PBEsol on r²SCAN+rVV10 geometries gives a free-standing (011) film of 7 cation layers cut from non-polar orthorhombic (Pbcn) HfO2 (indexed on a 4.9 × 5.7 × 5.2 Å cell, bare) (remark: not checked against measurements) a specific surface energy (mean of both faces) of 1.69 J m⁻², a relative energy ΔE referenced to monoclinic P21/c bulk of 703.2 meV per cation, an E_rel of the parent crystal (reference: bulk monoclinic P21/c) of 133.1 meV per cation and a magnitude of the vacuum-level step across the film of 0.00 eV.
one-shot HSE06 on r²SCAN+rVV10 orbitals and geometries predicts that an isolated slab with 6 metal-atom layers built from bulk antipolar Pbca Hf₀.₅Zr₀.₅O₂ in the (010) orientation (Miller indices referred to a 10.0 × 5.2 × 5.1 Å cell, alternating Hf and Zr planes, under -1.5% biaxial strain, clean surfaces) (remark: not checked against measurements) has a specific surface energy (mean of both faces, relative to the equally strained crystal) of 1.76 J m⁻², an energy relative to the unstrained bulk monoclinic (P21/c) phase of 527.1 meV per cation and an energy of the corresponding bulk at the same strain with respect to unstrained monoclinic (P21/c) bulk of 76.7 meV per cation.
LDA on r²SCAN+rVV10 geometries gives a polar o-phase (Pca21) ZrO₂ (110) film with 8 layers of metal ions and vacuum on both sides (polar axis along c, 3 O replaced by NH on each surface per 37 Å² cell) (remark: not checked against measurements) a specific surface energy (mean of both faces, relative to the crystal and free NH3 and H2O at 0 K) of 3.08 J m⁻², an excess energy over the bulk monoclinic (P21/c) polymorph and free NH₃ and H₂O molecules at 0 K of 934.4 meV per cation, an E_rel of the parent crystal (reference: bulk monoclinic P21/c) of 40.1 meV per cation and a reaction energy ΔE per replacement of O with NH on the pristine film, consuming NH₃ and releasing H₂O (negative if favourable) of 1.053 eV.